transition-state theory with Eckart tunneling on ωB97M-V//ωB97X-D3(BJ) gives the gas-phase ligand exchange Ni(EtCp)2 + AlCl3 → Ni(EtCp)Cl + Al(EtCp)Cl2 (remark: not checked against measurements; overstated, as the saddle lies below the reactants) a decadic logarithm of the reaction rate constant in cm³ per molecule per second at 100 °C in the high-pressure limit of -15.6, a decadic logarithm of the reaction rate constant in cm³ per molecule per second at 200 °C in the high-pressure limit of -14.1, a decadic logarithm of the reaction rate constant in cm³ per molecule per second at 300 °C in the high-pressure limit of -13.4 and a decadic logarithm of the reaction rate constant in cm³ per molecule per second at 400 °C in the high-pressure limit of -13.5.
transition-state theory with Eckart tunneling on PBE0-D3(BJ)//ωB97X-D3(BJ) gives InF$_{3}$ + PH$_{3}$ → In(PH$_{2}$)F$_{2}$ + HF (gas-phase protonolysis) (remark: the same calculation in ωB97M-V missed its lab check on rates) a decadic logarithm of the reaction rate constant in cm³ per molecule per second at 100 °C in the high-pressure limit of -12.7, a decadic logarithm of the reaction rate constant in cm³ per molecule per second at 200 °C in the high-pressure limit of -12.8, a decadic logarithm of the reaction rate constant in cm³ per molecule per second at 300 °C in the high-pressure limit of -12.8 and a decadic logarithm of the reaction rate constant in cm³ per molecule per second at 400 °C in the high-pressure limit of -12.8.
transition-state theory with Eckart tunneling on r2SCAN-D4//ωB97X-D3(BJ) gives the gas-phase oxidative addition Ru(cod)(CO)2 + H2O → RuH(cod)(OH)(CO)2 (cod: 1,5-cyclooctadiene) (remark: the same calculation in ωB97M-V missed its lab check on rates; may be far slower at low pressure) a decadic logarithm of the reaction rate constant in cm³ per molecule per second at 100 °C in the high-pressure limit of -24.3, a decadic logarithm of the reaction rate constant in cm³ per molecule per second at 200 °C in the high-pressure limit of -22.2, a decadic logarithm of the reaction rate constant in cm³ per molecule per second at 300 °C in the high-pressure limit of -20.8 and a decadic logarithm of the reaction rate constant in cm³ per molecule per second at 400 °C in the high-pressure limit of -19.8.
transition-state theory with Eckart tunneling on ωB97M-V//ωB97X-D3(BJ) (ωB97X-V for some structures) gives the gas-phase reaction MoO2Br2 + Si(NH2)4 → MoO2(NH2)Br + SiBr(NH2)3 (second reactant: a molecular model of an amino group; surface modeled: silicon nitride) (remark: not checked against measurements; the pair has a much lower bound form, so the molecule may stay on the site instead; another of the model's groups binds in the highest saddle, which may lie too low; a lower saddle may exist; overstated, as the saddle lies below the reactants) a decadic logarithm of the reaction rate constant in cm³ per molecule per second at 100 °C in the high-pressure limit of -15.7, a decadic logarithm of the reaction rate constant in cm³ per molecule per second at 200 °C in the high-pressure limit of -15.9, a decadic logarithm of the reaction rate constant in cm³ per molecule per second at 300 °C in the high-pressure limit of -16.0 and a decadic logarithm of the reaction rate constant in cm³ per molecule per second at 400 °C in the high-pressure limit of -16.1.
transition-state theory with Eckart tunneling on PW6B95-D3(BJ)//ωB97X-D3(BJ) predicts that the gas-phase ligand exchange via proton transfer WCl$_{6}$ + (CH$_{3}$)$_{3}$CNH$_{2}$ → W((CH$_{3}$)$_{3}$CNH)Cl$_{5}$ + HCl (remark: the same calculation in ωB97M-V missed its lab check on rates) has a decadic logarithm of the reaction rate constant in cm³ per molecule per second at 100 °C in the high-pressure limit of -27.4, a decadic logarithm of the reaction rate constant in cm³ per molecule per second at 200 °C in the high-pressure limit of -24.8, a decadic logarithm of the reaction rate constant in cm³ per molecule per second at 300 °C in the high-pressure limit of -23.1 and a decadic logarithm of the reaction rate constant in cm³ per molecule per second at 400 °C in the high-pressure limit of -21.9.
transition-state theory with Eckart tunneling on ωB97M-V//ωB97X-D3(BJ) gives the gas-phase protolysis SiH(CH3)(OCH3)2 + CH3OH → SiH(OCH3)3 + CH4 (remark: this method missed its lab check on rates) a decadic logarithm of the reaction rate constant in cm³ per molecule per second at 100 °C in the high-pressure limit of -36.1, a decadic logarithm of the reaction rate constant in cm³ per molecule per second at 200 °C in the high-pressure limit of -31.8, a decadic logarithm of the reaction rate constant in cm³ per molecule per second at 300 °C in the high-pressure limit of -28.9 and a decadic logarithm of the reaction rate constant in cm³ per molecule per second at 400 °C in the high-pressure limit of -26.8.
transition-state theory with Eckart tunneling on r2SCAN-D4//ωB97X-D3(BJ) gives TaF$_{5}$ + CH$_{3}$CH$_{2}$OH → Ta(CH$_{3}$CH$_{2}$O)F$_{4}$ + HF (gas-phase protonolysis) (remark: the same calculation in ωB97M-V missed its lab check on rates; overstated, as the saddle lies below the reactants) a decadic logarithm of the reaction rate constant in cm³ per molecule per second at 100 °C in the high-pressure limit of -12.3, a decadic logarithm of the reaction rate constant in cm³ per molecule per second at 200 °C in the high-pressure limit of -12.8, a decadic logarithm of the reaction rate constant in cm³ per molecule per second at 300 °C in the high-pressure limit of -13.1 and a decadic logarithm of the reaction rate constant in cm³ per molecule per second at 400 °C in the high-pressure limit of -13.2.
transition-state theory with Eckart tunneling on PW6B95-D3(BJ)//ωB97X-D3(BJ) predicts that the bimolecular gas-phase exchange SiF$_{3}$CH$_{3}$ + Al(CH$_{3}$)$_{3}$ → SiF$_{2}$(CH$_{3}$)$_{2}$ + Al(CH$_{3}$)$_{2}$F (remark: not checked against measurements) has a decadic logarithm of the reaction rate constant in cm³ per molecule per second at 100 °C in the high-pressure limit of -22.0, a decadic logarithm of the reaction rate constant in cm³ per molecule per second at 200 °C in the high-pressure limit of -20.6, a decadic logarithm of the reaction rate constant in cm³ per molecule per second at 300 °C in the high-pressure limit of -19.6 and a decadic logarithm of the reaction rate constant in cm³ per molecule per second at 400 °C in the high-pressure limit of -18.9.
transition-state theory with Eckart tunneling on PW6B95-D3(BJ)//ωB97X-D3(BJ) predicts that Al(CH$_{3}$)(NH$_{2}$)$_{2}$ + NH$_{3}$ → Al(NH$_{2}$)$_{3}$ + CH$_{4}$ (gas-phase protonolysis) (remark: the same calculation in ωB97M-V missed its lab check on rates) has a decadic logarithm of the reaction rate constant in cm³ per molecule per second at 100 °C in the high-pressure limit of -20.1, a decadic logarithm of the reaction rate constant in cm³ per molecule per second at 200 °C in the high-pressure limit of -18.7, a decadic logarithm of the reaction rate constant in cm³ per molecule per second at 300 °C in the high-pressure limit of -17.7 and a decadic logarithm of the reaction rate constant in cm³ per molecule per second at 400 °C in the high-pressure limit of -17.0.
transition-state theory with Eckart tunneling on ωB97M-V//ωB97X-D3(BJ) predicts that RuO(NH$_{2}$)F$_{3}$ + NH$_{3}$ → RuO(NH$_{2}$)$_{2}$F$_{2}$ + HF (gas-phase protonolysis) (remark: this method missed its lab check on rates; overstated, as the saddle lies below the reactants) has a decadic logarithm of the reaction rate constant in cm³ per molecule per second at 100 °C in the high-pressure limit of -11.8, a decadic logarithm of the reaction rate constant in cm³ per molecule per second at 200 °C in the high-pressure limit of -12.3, a decadic logarithm of the reaction rate constant in cm³ per molecule per second at 300 °C in the high-pressure limit of -12.6 and a decadic logarithm of the reaction rate constant in cm³ per molecule per second at 400 °C in the high-pressure limit of -12.7.
transition-state theory with Eckart tunneling on ωB97M-V//ωB97X-D3(BJ) gives the gas-phase protolysis Cu(dmap)2 + N2H4 → Cu(NH2NH)(dmap) + Hdmap (Hdmap: 1-dimethylamino-2-propanol, dmap: 1-dimethylamino-2-propoxide) (remark: this method missed its lab check on rates) a decadic logarithm of the reaction rate constant in cm³ per molecule per second at 100 °C in the high-pressure limit of -20.6, a decadic logarithm of the reaction rate constant in cm³ per molecule per second at 200 °C in the high-pressure limit of -18.7, a decadic logarithm of the reaction rate constant in cm³ per molecule per second at 300 °C in the high-pressure limit of -17.9 and a decadic logarithm of the reaction rate constant in cm³ per molecule per second at 400 °C in the high-pressure limit of -17.4.
transition-state theory with Eckart tunneling on PBE0-D3(BJ)//ωB97X-D3(BJ) predicts that Zr(N(CH$_{3}$)$_{2}$)4 + N$_{2}$H$_{4}$ → Zr(N(CH$_{3}$)$_{2}$)3(NH$_{2}$NH) + HN(CH$_{3}$)$_{2}$ (gas phase) (remark: the same calculation in ωB97M-V missed its lab check on rates; overstated, as the saddle lies below the reactants) has a decadic logarithm of the reaction rate constant in cm³ per molecule per second at 100 °C in the high-pressure limit of -13.9, a decadic logarithm of the reaction rate constant in cm³ per molecule per second at 200 °C in the high-pressure limit of -14.2, a decadic logarithm of the reaction rate constant in cm³ per molecule per second at 300 °C in the high-pressure limit of -14.3 and a decadic logarithm of the reaction rate constant in cm³ per molecule per second at 400 °C in the high-pressure limit of -14.3.
transition-state theory with Eckart tunneling on r2SCAN-D4//ωB97X-D3(BJ) gives TiBr$_{4}$ + PH$_{3}$ → Ti(PH$_{2}$)Br$_{3}$ + HBr (gas-phase protonolysis) (remark: the same calculation in ωB97M-V missed its lab check on rates) a decadic logarithm of the reaction rate constant in cm³ per molecule per second at 100 °C in the high-pressure limit of -32.4, a decadic logarithm of the reaction rate constant in cm³ per molecule per second at 200 °C in the high-pressure limit of -28.2, a decadic logarithm of the reaction rate constant in cm³ per molecule per second at 300 °C in the high-pressure limit of -25.4 and a decadic logarithm of the reaction rate constant in cm³ per molecule per second at 400 °C in the high-pressure limit of -23.4.
transition-state theory with Eckart tunneling on ωB97M-V//ωB97X-D3(BJ) predicts that the gas-phase abstraction Cu(Me-amd) + Cl → Cu(CH$_{3}$NC(CH$_{3}$)NCH$_{2}$) + HCl (Me-amd: N,N'-dimethylacetamidinate) (remark: not checked against measurements; in ωB97M-V at 300 °C it's limited by collisions, so only an upper bound; overstated, as the saddle lies below the reactants; the pair may be trapped as a complex) has a decadic logarithm of the reaction rate constant in cm³ per molecule per second at 100 °C in the high-pressure limit of -9.4, a decadic logarithm of the reaction rate constant in cm³ per molecule per second at 200 °C in the high-pressure limit of -9.3, a decadic logarithm of the reaction rate constant in cm³ per molecule per second at 300 °C in the high-pressure limit of -9.3 and a decadic logarithm of the reaction rate constant in cm³ per molecule per second at 400 °C in the high-pressure limit of -9.3.
transition-state theory with Eckart tunneling on PBE0-D3(BJ)//ωB97X-D3(BJ) predicts that the bimolecular gas-phase exchange WOCl$_{4}$ + GeH$_{4}$ → WH(O)Cl$_{3}$ + GeH$_{3}$Cl (remark: not checked against measurements; part of the path wasn't followed, so the barrier may be higher) has a decadic logarithm of the reaction rate constant in cm³ per molecule per second at 100 °C in the high-pressure limit of -26.1, a decadic logarithm of the reaction rate constant in cm³ per molecule per second at 200 °C in the high-pressure limit of -23.4, a decadic logarithm of the reaction rate constant in cm³ per molecule per second at 300 °C in the high-pressure limit of -21.6 and a decadic logarithm of the reaction rate constant in cm³ per molecule per second at 400 °C in the high-pressure limit of -20.3.
transition-state theory with Eckart tunneling on PBE0-D3(BJ)//ωB97X-D3(BJ) gives the bimolecular gas-phase exchange Co(CH$_{2}$CHCH$_{2}$)(CO)$_{3}$ + SiCl$_{4}$ → CoCl(CO)$_{3}$ + SiCl$_{3}$CH$_{2}$CHCH$_{2}$ (remark: not checked against measurements; needs a change of spin, so may be far slower; another path, which needs no crossing of spins, may set the rate) a log10 of the triplet-channel high-pressure limiting rate coefficient in cm³ molecule⁻¹ s⁻¹ at 100 °C of -32.5, a log10 of the triplet-channel high-pressure limiting rate coefficient in cm³ molecule⁻¹ s⁻¹ at 200 °C of -28.4, a log10 of the triplet-channel high-pressure limiting rate coefficient in cm³ molecule⁻¹ s⁻¹ at 300 °C of -25.8 and a log10 of the triplet-channel high-pressure limiting rate coefficient in cm³ molecule⁻¹ s⁻¹ at 400 °C of -23.9.
transition-state theory with Eckart tunneling on PBE0-D3(BJ)//ωB97X-D3(BJ) predicts that the gas-phase addition of SiH$_{4}$ onto Mo((CH$_{3}$)$_{3}$CN)2(N(CH$_{3}$)$_{2}$)2, yielding the adduct Mo((CH$_{3}$)$_{3}$CNH)((CH$_{3}$)$_{3}$CN)(N(CH$_{3}$)$_{2}$)2(SiH$_{3}$) (remark: not checked against measurements; may be far slower at low pressure) has a decadic logarithm of the reaction rate constant in cm³ per molecule per second at 100 °C in the high-pressure limit of -35.7, a decadic logarithm of the reaction rate constant in cm³ per molecule per second at 200 °C in the high-pressure limit of -31.0, a decadic logarithm of the reaction rate constant in cm³ per molecule per second at 300 °C in the high-pressure limit of -27.9 and a decadic logarithm of the reaction rate constant in cm³ per molecule per second at 400 °C in the high-pressure limit of -25.7.
transition-state theory with Eckart tunneling on ωB97M-V//ωB97X-D3(BJ) predicts that the gas-phase reaction of Pt(CH$_{2}$CHCH$_{2}$)$_{2}$ with CH$_{3}$CH$_{2}$I giving the oxidative-addition product Pt(CH$_{2}$CHCH$_{2}$)$_{2}$(C$_{2}$H$_{5}$)I (remark: this method missed its lab check on rates; may be far slower at low pressure; backside and radical paths weren't searched) has a decadic logarithm of the reaction rate constant in cm³ per molecule per second at 100 °C in the high-pressure limit of -32.9, a decadic logarithm of the reaction rate constant in cm³ per molecule per second at 200 °C in the high-pressure limit of -29.0, a decadic logarithm of the reaction rate constant in cm³ per molecule per second at 300 °C in the high-pressure limit of -26.5 and a decadic logarithm of the reaction rate constant in cm³ per molecule per second at 400 °C in the high-pressure limit of -24.7.
transition-state theory with Eckart tunneling on CCSD(T)//ωB97X-D3(BJ) predicts that the gas-phase ligand exchange HfHF3 + SiH4 → HfH2F2 + SiH3F (remark: not checked against measurements; its basis overbinds saddles with such heavy atoms, so the barrier is probably too low) has a decadic logarithm of the reaction rate constant in cm³ per molecule per second at 100 °C in the high-pressure limit of -27.5, a decadic logarithm of the reaction rate constant in cm³ per molecule per second at 200 °C in the high-pressure limit of -24.5, a decadic logarithm of the reaction rate constant in cm³ per molecule per second at 300 °C in the high-pressure limit of -22.5 and a decadic logarithm of the reaction rate constant in cm³ per molecule per second at 400 °C in the high-pressure limit of -21.1.
transition-state theory with Eckart tunneling on r2SCAN-D4//ωB97X-D3(BJ) gives the gas-phase protolysis RhH(PF3)4 + HCl → RhCl(PF3)4 + H2 (remark: the same calculation in ωB97M-V missed its lab check on rates) a decadic logarithm of the reaction rate constant in cm³ per molecule per second at 100 °C in the high-pressure limit of -31.5, a decadic logarithm of the reaction rate constant in cm³ per molecule per second at 200 °C in the high-pressure limit of -27.6, a decadic logarithm of the reaction rate constant in cm³ per molecule per second at 300 °C in the high-pressure limit of -25.1 and a decadic logarithm of the reaction rate constant in cm³ per molecule per second at 400 °C in the high-pressure limit of -23.3.
transition-state theory with Eckart tunneling on ωB97M-V//ωB97X-D3(BJ) predicts that the gas-phase insertion NbH3Cp2 + SiCl2 → NbH2(SiHCl2)Cp2 (remark: this method missed its lab check on rates; overstated, as the saddle lies below the reactants; may be far slower at low pressure) has a decadic logarithm of the reaction rate constant in cm³ per molecule per second at 100 °C in the high-pressure limit of -11.2, a decadic logarithm of the reaction rate constant in cm³ per molecule per second at 200 °C in the high-pressure limit of -12.0, a decadic logarithm of the reaction rate constant in cm³ per molecule per second at 300 °C in the high-pressure limit of -12.6 and a decadic logarithm of the reaction rate constant in cm³ per molecule per second at 400 °C in the high-pressure limit of -13.0.
transition-state theory with Eckart tunneling on CCSD(T)//ωB97X-D3(BJ) gives In(CH$_{3}$O)$_{2}$(CH$_{3}$) + CH$_{3}$OH → In(CH$_{3}$O)$_{3}$ + CH$_{4}$ (gas-phase protonolysis) (remark: the same calculation in ωB97M-V missed its lab check on rates; its basis overbinds saddles with such heavy atoms, so the barrier is probably too low) a decadic logarithm of the reaction rate constant in cm³ per molecule per second at 100 °C in the high-pressure limit of -23.8, a decadic logarithm of the reaction rate constant in cm³ per molecule per second at 200 °C in the high-pressure limit of -21.9, a decadic logarithm of the reaction rate constant in cm³ per molecule per second at 300 °C in the high-pressure limit of -20.7 and a decadic logarithm of the reaction rate constant in cm³ per molecule per second at 400 °C in the high-pressure limit of -19.7.
transition-state theory with Eckart tunneling on ωB97M-V//ωB97X-D3(BJ) gives the gas-phase conversion of Ta(N(CH$_{3}$)$_{2}$)5 to Ta(N(CH$_{3}$)$_{2}$)4(SiHCl$_{2}$) by SiH$_{2}$Cl$_{2}$ with elimination of HN(CH$_{3}$)$_{2}$ (remark: not checked against measurements) a decadic logarithm of the reaction rate constant in cm³ per molecule per second at 100 °C in the high-pressure limit of -28.1, a decadic logarithm of the reaction rate constant in cm³ per molecule per second at 200 °C in the high-pressure limit of -25.6, a decadic logarithm of the reaction rate constant in cm³ per molecule per second at 300 °C in the high-pressure limit of -24.0 and a decadic logarithm of the reaction rate constant in cm³ per molecule per second at 400 °C in the high-pressure limit of -22.8.
transition-state theory with Eckart tunneling on ωB97M-V//ωB97X-D3(BJ) gives the gas-phase reaction Hf(CH3)2Cp2 + Si(OH)3(Si(OH)3) → Hf(Si(OH)3)(CH3)2Cp + Si(OH)3(cyclo[CHCHCHCHCH]) (second reactant: a molecular model of an oxygen vacancy, which is an Si-Si bond; surface modeled: silica) (remark: not checked against measurements; another of the model's groups binds in the highest saddle, which may lie too low; part of the path wasn't followed, so the barrier may be higher; a far lower saddle may exist) a decadic logarithm of the reaction rate constant in cm³ per molecule per second at 100 °C in the high-pressure limit of -35.6, a decadic logarithm of the reaction rate constant in cm³ per molecule per second at 200 °C in the high-pressure limit of -31.8, a decadic logarithm of the reaction rate constant in cm³ per molecule per second at 300 °C in the high-pressure limit of -29.3 and a decadic logarithm of the reaction rate constant in cm³ per molecule per second at 400 °C in the high-pressure limit of -27.6.
transition-state theory with Eckart tunneling on PBE0-D3(BJ)//ωB97X-D3(BJ) predicts that the gas-phase ligand exchange via proton transfer VCl$_{4}$ + HN(CH$_{3}$)$_{2}$ → V(N(CH$_{3}$)$_{2}$)Cl$_{3}$ + HCl (remark: the same calculation in ωB97M-V missed its lab check on rates) has a decadic logarithm of the reaction rate constant in cm³ per molecule per second at 100 °C in the high-pressure limit of -16.1, a decadic logarithm of the reaction rate constant in cm³ per molecule per second at 200 °C in the high-pressure limit of -15.7, a decadic logarithm of the reaction rate constant in cm³ per molecule per second at 300 °C in the high-pressure limit of -15.4 and a decadic logarithm of the reaction rate constant in cm³ per molecule per second at 400 °C in the high-pressure limit of -15.1.
transition-state theory with Eckart tunneling on r2SCAN-D4//ωB97X-D3(BJ) gives Hf(OH)$_{2}$I$_{2}$ + H$_{2}$O → Hf(OH)$_{3}$I + HI (gas-phase protonolysis) (remark: the same calculation in ωB97M-V missed its lab check on rates) a decadic logarithm of the reaction rate constant in cm³ per molecule per second at 100 °C in the high-pressure limit of -15.3, a decadic logarithm of the reaction rate constant in cm³ per molecule per second at 200 °C in the high-pressure limit of -14.9, a decadic logarithm of the reaction rate constant in cm³ per molecule per second at 300 °C in the high-pressure limit of -14.5 and a decadic logarithm of the reaction rate constant in cm³ per molecule per second at 400 °C in the high-pressure limit of -14.3.
transition-state theory with Eckart tunneling on PW6B95-D3(BJ)//ωB97X-D3(BJ) predicts that the gas-phase ligand exchange via proton transfer NbF$_{5}$ + CH$_{3}$C(O)OH → Nb(CH$_{3}$C(O)O)F$_{4}$ + HF (remark: the same calculation in ωB97M-V missed its lab check on rates; overstated, as the saddle lies below the reactants) has a decadic logarithm of the reaction rate constant in cm³ per molecule per second at 100 °C in the high-pressure limit of -14.5, a decadic logarithm of the reaction rate constant in cm³ per molecule per second at 200 °C in the high-pressure limit of -14.6, a decadic logarithm of the reaction rate constant in cm³ per molecule per second at 300 °C in the high-pressure limit of -14.6 and a decadic logarithm of the reaction rate constant in cm³ per molecule per second at 400 °C in the high-pressure limit of -14.6.
transition-state theory with Eckart tunneling on PW6B95-D3(BJ)//ωB97X-D3(BJ) gives the gas-phase silylation Mo(CH2CHCH2)4 + Si2H6 → Mo(CH2CHCH2)3(SiH3) + SiH3CH2CHCH2 (remark: not checked against measurements; part of the path wasn't followed, so the barrier may be higher) a decadic logarithm of the reaction rate constant in cm³ per molecule per second at 100 °C in the high-pressure limit of -38.8, a decadic logarithm of the reaction rate constant in cm³ per molecule per second at 200 °C in the high-pressure limit of -33.7, a decadic logarithm of the reaction rate constant in cm³ per molecule per second at 300 °C in the high-pressure limit of -30.4 and a decadic logarithm of the reaction rate constant in cm³ per molecule per second at 400 °C in the high-pressure limit of -28.1.
transition-state theory with Eckart tunneling on PBE0-D3(BJ)//ωB97X-D3(BJ) gives the gas-phase oxidative addition TaHCp2 + HF → TaH2Cp2F (remark: the same calculation in ωB97M-V missed its lab check on rates; needs a change of spin, so may be far slower; overstated, as the saddle lies below the reactants; may be far slower at low pressure; a path in another spin may be far faster; strong spin-orbit coupling is left out) a log10 of the high-pressure-limit rate constant (cm³ molecule⁻¹ s⁻¹) for the singlet pathway at 100 °C of -11.8, a log10 of the high-pressure-limit rate constant (cm³ molecule⁻¹ s⁻¹) for the singlet pathway at 200 °C of -12.2, a log10 of the high-pressure-limit rate constant (cm³ molecule⁻¹ s⁻¹) for the singlet pathway at 300 °C of -12.5 and a log10 of the high-pressure-limit rate constant (cm³ molecule⁻¹ s⁻¹) for the singlet pathway at 400 °C of -12.6.
transition-state theory with Eckart tunneling on PW6B95-D3(BJ)//ωB97X-D3(BJ) predicts that the gas-phase conversion of WOF$_{4}$ to WO(SiCl$_{3}$)F$_{3}$ via silylation by Si$_{2}$Cl$_{6}$ with release of SiCl$_{3}$F (remark: not checked against measurements) has a decadic logarithm of the reaction rate constant in cm³ per molecule per second at 100 °C in the high-pressure limit of -36.6, a decadic logarithm of the reaction rate constant in cm³ per molecule per second at 200 °C in the high-pressure limit of -32.1, a decadic logarithm of the reaction rate constant in cm³ per molecule per second at 300 °C in the high-pressure limit of -29.2 and a decadic logarithm of the reaction rate constant in cm³ per molecule per second at 400 °C in the high-pressure limit of -27.1.
transition-state theory with Eckart tunneling on ωB97M-V//ωB97X-D3(BJ) gives the gas-phase protolysis SiH(CH3)3 + CH3C(O)OH → SiH(CH3)2(OC(CH3)(O)) + CH4 (remark: this method missed its lab check on rates) a decadic logarithm of the reaction rate constant in cm³ per molecule per second at 100 °C in the high-pressure limit of -36.4, a decadic logarithm of the reaction rate constant in cm³ per molecule per second at 200 °C in the high-pressure limit of -32.0, a decadic logarithm of the reaction rate constant in cm³ per molecule per second at 300 °C in the high-pressure limit of -29.1 and a decadic logarithm of the reaction rate constant in cm³ per molecule per second at 400 °C in the high-pressure limit of -27.0.
transition-state theory with Eckart tunneling on CCSD(T)//ωB97X-D3(BJ) gives the gas-phase ligand exchange via proton transfer SnCl4 + (CH3)2NNH2 → Sn(CH3N(CH3)NH)Cl3 + HCl (remark: the same calculation in ωB97M-V missed its lab check on rates; its basis overbinds saddles with such heavy atoms, so the barrier is probably too low) a decadic logarithm of the reaction rate constant in cm³ per molecule per second at 100 °C in the high-pressure limit of -21.4, a decadic logarithm of the reaction rate constant in cm³ per molecule per second at 200 °C in the high-pressure limit of -20.0, a decadic logarithm of the reaction rate constant in cm³ per molecule per second at 300 °C in the high-pressure limit of -19.0 and a decadic logarithm of the reaction rate constant in cm³ per molecule per second at 400 °C in the high-pressure limit of -18.4.